First-principles data

| compound | space group | case | theory | remark | result |
|---|---|---|---|---|---|
| double perovskite La₂MgSnO₆ | - | electrons as charge carriers | r²SCAN+SOC | - | Seebeck coefficient at 600 K (doping 1e+18 per cm³) -533 μV/K; Seebeck coefficient at 600 K (doping 1e+19 per cm³) -337 μV/K; Seebeck coefficient at 600 K (doping 1e+20 per cm³) -155 μV/K; Seebeck coefficient at 600 K (doping 1e+21 per cm³) -31 μV/K |
| SrCu2O4 | I41/a | holes | r²SCAN+SOC | The undoped crystal's own electrons and holes change the coefficient by 10 μV/K or more up to 10¹⁸ per cm³ at 600 K and up to 10¹⁹ at 900 K, and the second set's often at heavier doping and lower temperature too. Those values, of which some even have their sign reversed, hang on the gap, and on giving electrons and holes the same relaxation time. r2SCAN usually makes a gap too narrow. HSE06 gives these bands a gap of 2.30 eV; The holes are so heavy that they may hop rather than move in bands, which the calculation assumes | Seebeck coefficient at 600 K (doping 1e+18 per cm³) 826 μV/K; Seebeck coefficient at 600 K (doping 1e+19 per cm³) 687 μV/K; Seebeck coefficient at 600 K (doping 1e+20 per cm³) 489 μV/K; Seebeck coefficient at 600 K (doping 1e+21 per cm³) 290 μV/K |
| NiSi3P4 | I-42m | holes | HSE06+SOC | - | Seebeck coefficient at 600 K (doping 1e+18 per cm³) 635 μV/K; Seebeck coefficient at 600 K (doping 1e+19 per cm³) 439 μV/K; Seebeck coefficient at 600 K (doping 1e+20 per cm³) 254 μV/K; Seebeck coefficient at 600 K (doping 1e+21 per cm³) 114 μV/K |
| Cs₂Zn₃S₄ | Ibam | hole transport | r²SCAN+SOC | - | Seebeck coefficient at 600 K (doping 1e+18 per cm³) 730 μV/K; Seebeck coefficient at 600 K (doping 1e+19 per cm³) 532 μV/K; Seebeck coefficient at 600 K (doping 1e+20 per cm³) 338 μV/K; Seebeck coefficient at 600 K (doping 1e+21 per cm³) 161 μV/K |
| Ag3VSeS3 | R3m | holes | HSE06+SOC | - | Seebeck coefficient at 600 K (doping 1e+18 per cm³) 668 μV/K; Seebeck coefficient at 600 K (doping 1e+19 per cm³) 470 μV/K; Seebeck coefficient at 600 K (doping 1e+20 per cm³) 279 μV/K; Seebeck coefficient at 600 K (doping 1e+21 per cm³) 115 μV/K |
| Ag₂BeSnS₄ | I4̄ | electrons as charge carriers | r²SCAN+SOC | - | Seebeck coefficient at 600 K (doping 1e+18 per cm³) -394 μV/K; Seebeck coefficient at 600 K (doping 1e+19 per cm³) -206 μV/K; Seebeck coefficient at 600 K (doping 1e+20 per cm³) -73 μV/K |
| Lu6WO12 | R-3 | holes | r²SCAN+SOC | The holes are so heavy that they may hop rather than move in bands, which the calculation assumes | Seebeck coefficient at 600 K (doping 1e+18 per cm³) 805 μV/K; Seebeck coefficient at 600 K (doping 1e+19 per cm³) 607 μV/K; Seebeck coefficient at 600 K (doping 1e+20 per cm³) 408 μV/K; Seebeck coefficient at 600 K (doping 1e+21 per cm³) 209 μV/K |
| KNO₂ | Cm | electrons as charge carriers | r²SCAN+SOC | The electrons are so heavy that they may hop rather than move in bands, which the calculation assumes | Seebeck coefficient at 600 K (doping 1e+18 per cm³) -849 μV/K; Seebeck coefficient at 600 K (doping 1e+19 per cm³) -651 μV/K; Seebeck coefficient at 600 K (doping 1e+20 per cm³) -452 μV/K; Seebeck coefficient at 600 K (doping 1e+21 per cm³) -252 μV/K |